Computed values

With HSE06 hybrid DFT, we obtain for a Bi substitutional on Sn (Bi$_{Sn}$) in orthorhombic SnGeN$_{2}$ (Ima2) (site fraction 1/8) (remark: doubtful) a calculated largest eigenvalue gap in the neighborhood of the Fermi level of 0.851 eV, a total spin magnetic moment of the cell of 0.000 μB and a highest spin magnetic moment among all atomic sites of 0.000 μB.

With r2SCAN+rVV10, we obtain for tetragonal MoOBr$_{4}$ (I4) a calculated largest eigenvalue gap in the neighborhood of the Fermi level of 0.756 eV and a calculated energy gap between occupied and unoccupied states of 0.756 eV.

With HSE06 hybrid DFT, we obtain for tetragonal Cd$_{2}$HgZnS$_{4}$ (I$\bar{4}$) a calculated largest eigenvalue gap in the neighborhood of the Fermi level of 1.846 eV and a calculated energy gap between occupied and unoccupied states of 1.846 eV.

Calculations on Lu substituting for Gd in Gd2Ti2O7 (Fd-3m) (1 in 8) with TASK yield a calculated largest eigenvalue gap in the neighborhood of the Fermi level of 3.604 eV and a calculated energy gap between occupied and unoccupied states of 3.604 eV. As measured, undoped Gd2Ti2O7 (cubic pyrochlore, Fd-3m) has a band gap of 3.5 eV.

With DD-PBE0, we obtain for tetragonal In$_{2}$B$_{25}$P$_{27}$ (I$\bar{4}$m2) (middle dopant–dopant configuration) a calculated largest eigenvalue gap in the neighborhood of the Fermi level of 1.489 eV and a calculated energy gap between occupied and unoccupied states of 1.489 eV.

Calculations on a Zn substitutional on Hg (Zn$_{Hg}$) (site 1 of 3) in orthorhombic Hg$_{5}$O$_{4}$Br$_{2}$ (Ibam) (site fraction 1/20) with HSE12+SOC yield a calculated largest eigenvalue gap in the neighborhood of the Fermi level of 1.728 eV and a calculated energy gap between occupied and unoccupied states of 1.728 eV.

Calculations on a Fe substitutional on Mn (Fe$_{Mn}$) (site 1 of 2) in orthorhombic Cs$_{2}$Mn$_{3}$Se$_{4}$ (Ibam) (site fraction 1/12) with HISS (remark: not the ground state) yield a calculated largest eigenvalue gap in the neighborhood of the Fermi level of 2.771 eV, a calculated energy gap between occupied and unoccupied states of 2.771 eV, a total spin magnetic moment of the cell of 59 μB and a highest spin magnetic moment among all atomic sites of 4.618 μB.

Calculations on Ga substituting for Ti in TiS3 (P21/m) (1 in 8) with HSE06+D3(BJ) (remark: doubtful: a hybrid seldom loses a moment, so this one has probably kept a false state from its start) yield a calculated largest eigenvalue gap in the neighborhood of the Fermi level of 0.936 eV, a calculated energy gap between occupied and unoccupied states of 0.000 eV, a total spin magnetic moment of the cell of 0.000 μB and a highest spin magnetic moment among all atomic sites of 0.000 μB. Experimentally, undoped TiS3 (P21/m) has a band gap of 1.3 eV.

With r2SCAN meta-GGA, we obtain for a Cl substitutional on Se (Cl$_{Se}$) (site 1 of 4) in monoclinic Pb$_{7}$S$_{3}$Se$_{4}$ (Cm) (site fraction 1/12) a calculated largest eigenvalue gap in the neighborhood of the Fermi level of 0.687 eV and a calculated energy gap between occupied and unoccupied states of 0.000 eV.

Calculations on a W substitutional on Mo (W$_{Mo}$) in monoclinic Rb$_{2}$MoO$_{2}$S$_{2}$ (C2/c) (site fraction 1/4) with SCAN0 yield a calculated largest eigenvalue gap in the neighborhood of the Fermi level of 4.155 eV and a calculated energy gap between occupied and unoccupied states of 4.155 eV.

With HISS, we obtain for a Pd substitutional on Ca (Pd$_{Ca}$) in orthorhombic Ca$_{2}$Al$_{2}$O$_{5}$ (Ima2) (x_Pd = 12.5%) a calculated largest eigenvalue gap in the neighborhood of the Fermi level of 3.870 eV, a calculated energy gap between occupied and unoccupied states of 3.870 eV, a total spin magnetic moment of the cell of 2 μB and a highest spin magnetic moment among all atomic sites of 1.455 μB.

Calculations on NaMnBi (P4/nmm) with HSE06 hybrid DFT yield a calculated largest eigenvalue gap in the neighborhood of the Fermi level of 1.135 eV, a calculated energy gap between occupied and unoccupied states of 1.135 eV and a highest spin magnetic moment among all atomic sites of 4.430 μB. When it is measured, the ordered moment is 4.58 μB (PbFCl type, for Mn, extrapolated to 0 K).